DFT results

## Cu3 Sn1 (No. 59), -0.8% biaxial strain parallel to (001)
DFT-PBE results
density of states within about 0.2 eV of the Fermi level: 0.282 states/eV per atom
energy relative to the unstrained cell: 0.771 meV/atom
mean in-plane stress, positive in tension: -1.031 GPa

## Nb1 O6 Ru1 Sr2 (No. 87)
DFT-PBE results
density of states within about 0.2 eV of the Fermi level: 0.336 states/eV per atom
spin polarisation near the Fermi level: -85.54 %
largest spin moment on one atom: 0.768 μB

## PtAg3 (P2/m)
optB88-vdW results
density of states within about 0.2 eV of the Fermi level: 0.334 states/eV per atom
mean Fermi velocity: 8.277 10⁵ m/s

## Sb2TiFeO6 (Pmm2)
DFT-PBE results
remark: not the ground state
density of states within about 0.2 eV of the Fermi level: 0.183 states/eV per atom
spin polarisation near the Fermi level: -81.59 %
largest spin moment on one atom: 3.752 μB

## TlGaBi2 (P4/mmm), at 6 GPa
DFT-PBE results
remark: doubtful
density of states within about 0.2 eV of the Fermi level: 0.402 states/eV per atom

## hafnium ditelluride (HfTe<sub>2</sub>), 2D sheet
rVV10 results
density of states within about 0.2 eV of the Fermi level: 0.222 states/eV per atom

## Ag3 Bi1 In4 (No. 6)
DFT-PBE results
density of states within about 0.2 eV of the Fermi level: 0.362 states/eV per atom

## ordered W<sub>0.5</sub>Mo<sub>0.5</sub> (No. 166), at p = 12 GPa
DFT-PBE results
density of states within about 0.2 eV of the Fermi level: 0.758 states/eV per atom
mean Fermi velocity: 6.876 10⁵ m/s

## Cr1 F6 Zr1 (No. 225)
DFT-PBEsol results
density of states within about 0.2 eV of the Fermi level: 0.513 states/eV per atom
spin polarisation near the Fermi level: 100 %
largest spin moment on one atom: 3.198 μB

## Cr2PtSe2Te4 (P3m1), +3% biaxial strain in the (0001) plane
rev-vdW-DF2 results
density of states within about 0.2 eV of the Fermi level: 0.468 states/eV per atom
spin polarisation near the Fermi level: 36.63 %
largest spin moment on one atom: 2.889 μB
energy relative to the unstrained cell: 13.35 meV/atom
mean in-plane stress, positive in tension: 2.842 GPa

## Br2 N1 Na4 P1 (No. 156)
PBE+D3 results
density of states within about 0.2 eV of the Fermi level: 0.185 states/eV per atom

## Ge3 Ni3 Pd1 Si1 (No. 6)
PW91 results
density of states within about 0.2 eV of the Fermi level: 0.308 states/eV per atom